DFT results

DFT-LDA run on InGa2AlSb4 (Cm) (remark: doubtful: it includes the strain energy of another functional's geometry) finished: mixing enthalpy with respect to Cm Ga₃AlSb₄ and Cm In₃AlSb₄ = 6.714 meV/atom